| compound | case | functional | remark | result |
|---|---|---|---|---|
| (0001) face of beta-Si3N4 bearing 6.0 NH2 and 6.0 NH species per square nanometre | Cl atom (in Cl2H2HfN; bonded to Hf; accepting an H bond from N; one of 2 alike) of the adsorbed product of the step N-HfCl3* + NH3 → N-HfCl2(NH2)* + HCl (earlier: HfCl4 binds at N-H and loses Cl as HCl), areal coverage of 0.67 per square nanometer | r2SCAN on r2SCAN+rVV10 geometries | the product may have lower forms | Bader charge of Cl (ground state) -0.74 e; Bader charge of Cl (with the core hole, counting its charge) 0.03 e; adsorbate's gain of Bader electrons with the core hole (which overstates the charge transfer) 0.23; range of the initial-state Cl 2p3/2 shifts over the like atoms (highest less lowest) 0.25 eV |
| Ge-Si bond oxidation in an aqueous medium with HO2⁻ as the oxidant (SiGe represented by a Ge(SiH3)(OH)2-SiH3 cluster) | 1 further explicit water, etchant at 1 mol/L, multistep oxidation | PBE0-D3(BJ)/SMD//B3LYP-D4 | this method missed its lab check; with so few waters the separated reactants lie too high, so the etchant seems too reactive | Gibbs energy of the reactant complex relative to the separated reactants (25 °C) 2.0 kJ/mol; Gibbs energy of the first transition state relative to the separated reactants (Si-O forms, 25 °C) 13.9 kJ/mol; Gibbs energy of the first intermediate relative to the separated reactants (with the bond whole, 25 °C) -15.8 kJ/mol; Gibbs energy of the second intermediate relative to the separated reactants (with the bond broken and nothing in its place, 25 °C) -15.3 kJ/mol; Gibbs energy of the third transition state relative to the separated reactants (Ge-O forms and O-O breaks, 25 °C) 15.4 kJ/mol; Gibbs energy of the product complex relative to the separated reactants (25 °C) -447.8 kJ/mol |
| trimethylsilyl-passivated SiO2 (101) surface (α-cristobalite model) with 2.4 ≡Si-O-SiMe3 and 2.4 OH per nm² | etch step (*O)Si(CH3)3 + HCl(g) → *OH + SiCl(CH3)3(g) (HCl breaking the last Si-O back bond), periodic surface cell, 1.63 nm² in area | transition-state theory on rev-vdW-DF2//r2SCAN+rVV10 | r2SCAN+rVV10 missed its lab check on barriers | log10 of the rate of crossing the barrier in s⁻¹ (from the gas at 1 Torr, per free site, 25 °C) -20.4; log10 of the rate of crossing the barrier in s⁻¹ (from the gas at 1 Torr, per free site, 250 °C) -10.8; log10 of the rate of crossing the barrier in s⁻¹ (from the gas at 1 Torr, per free site, 600 °C) -5.6; log10 of the rate constant of crossing the barrier in s⁻¹ (from the adsorbed state, 25 °C) -17.4; log10 of the rate constant of crossing the barrier in s⁻¹ (from the adsorbed state, 250 °C) -4.9; log10 of the rate constant of crossing the barrier in s⁻¹ (from the adsorbed state, 600 °C) 1.8 |
| an adlayer of atomic H on Si-terminated C49-TiSi2(021) (axes a < c < b) | 1.36 nm² cell | RPBE//rev-vdW-DF2 | not checked against measurements; lies above a mixture of thinner and denser layers in rev-vdW-DF2 | mean formation energy per adsorbate (7.4 per nm², against H2(g)) -0.11 eV |